a single Pt adatom at a B step (with a triangular microfacet) of Ru(0001)
functional: GGA-PBEsol
dNN(Ru) at the step foot: 2.55 Å
QTAIM charge at the foot of the step: -0.43 e
Hirshfeld local magnetic moment magnitude at the bottom of the step: 0.00 μ_B

clean tantalum (110) surface, ordered monolayer of the thiol C11H25NS (R-SH → RS* + ½ H2, R = 11-aminoundecyl), coverage 4.35 molecules nm⁻², 1 per surface cell
functional: rev-vdW-DF2
remark: this kind of calculation missed its lab check
SAM thickness (uncoated surface's top atom to molecules' top atom, H atoms excluded): 14.1 Å

bare (10-10) surface of AlN, etch step CF3I(g) → CF2 (on 1 Al) + F (on 1 Al) + I (on 1 Al), where the CF2 is held only through its F, with no bond from its C to the surface (CF3I breaking its C-I bond), computational cell spanning 0.93 nm² in the surface plane
functional: r²SCAN+rVV10
remark: not checked against measurements
intrinsic activation barrier (referenced to the adsorbed reactants): 0.94 eV
ETS (relative to separated reactants): -0.17 eV

4H-SiC, scandium at the silicon position next to scandium at the silicon position (Sc_Si–Sc_Si), 4H polytype, charge -1, spin 1/2, on the quasi-cubic site of Si and the quasi-cubic site of Si, about C1 symmetry, nucleus: Sc with 4 C at 2.09 to 2.13 Å, part of the defect, 2.12 Å from the atom with the most spin
functional: DD-PBE0 on HSE06 geometries
remark: transition-metal guests' couplings missed their lab check
isotropic component of the ⁴⁵Sc hyperfine interaction: 10.6 MHz
axial ⁴⁵Sc HFC parameter b (A∥ = A_iso + 2b): 13.0 MHz

La,Ta-codoped polar orthorhombic Hf0.5Zr0.5O2 (Pca2₁) with 6.25% La and 6.25% Ta on the cation sites, in-plane lattice fixed to the polar phase's (001) plane at -2% biaxial strain, most stable orientation of this phase, one Hf14Zr14La2Ta2O64 special quasirandom structure
functional: HSE06 on r²SCAN+rVV10 geometries
remark: not checked against measurements
film energy relative to the polar orthorhombic phase (Pca2_1) film: -25.7 meV per formula unit

amorphous In-Ga-Zn-O (In:Ga:Zn = 2:1:2), In atom (with a share of the trapped electrons; neighbours O at 2.22, 2.26, 2.32 and 2.35 Å; nearest metal Zn at 2.97 Å; 1.72 Å from the defect) at an O vacancy (charge 0; the missing O was bonded to 3 In and 1 Zn; nearest metals In at 1.7 Å, Zn at 1.8 Å, In at 2.1 Å, In at 2.6 Å and Zn at 3.5 Å)
functional: HSE06 ΔSCF on r²SCAN geometries
remark: not checked against measurements; a learned potential made the glass
In 3d core-level binding energy shift relative to the In average in the defect-free film: -0.12 eV

Ge(100)-(2×1) with two H atoms per dimer, one at each end, surface Ge atom (bonded to 3 Ge, and to Si of the adsorbate; level with the adsorbate-free surface's top heavy atom) beside the adsorbed product of the step Ge-H* + SiH3(NiPr2) → Ge-SiH3* + HNiPr2, surface coverage 0.78 nm⁻²
functional: r²SCAN ΔSCF on r²SCAN+rVV10 geometries
remark: its lab check passed, but had no case like this; a 3p hole stands in for the 3d one; the product may have lower forms
binding energy Eb of the germanium 3d5/2 level with respect to the vacuum level of the surface without adsorbates (calibrated to one measured line): 33.65 eV
Ge 3d5/2 BE shift from the substrate signal: -0.01 eV
initial-state component of the Ge 3d5/2 binding energy shift with respect to the substrate line: -0.11 eV
Ge 3d5/2 core-level shift from the substrate line (final-state part only): 0.10 eV

Si(100)-(2×1), with one I on each dimer atom, etch step (*Si)2(*SiI)SiI + NH3(g) → (*Si)2(*SiI)Si(NH2) + HI(g) (NH3 replacing I), 1.18 nm² cell
functional: transition-state theory on r²SCAN+rVV10
remark: this method missed its lab check on barriers; a higher saddle may lie on the way; includes the strain of a crowded layer
base-10 logarithm of the reaction rate in s⁻¹ per unoccupied site, starting from the gaseous reactant at 1 Torr and 25 °C: -8.4
base-10 logarithm of the reaction rate in s⁻¹ per unoccupied site, starting from the gaseous reactant at 1 Torr and 250 °C: -4.1
base-10 logarithm of the reaction rate in s⁻¹ per unoccupied site, starting from the gaseous reactant at 1 Torr and 600 °C: -1.7
log base 10 of the per-second reaction rate constant of the adsorbed species at 25 °C: -2.4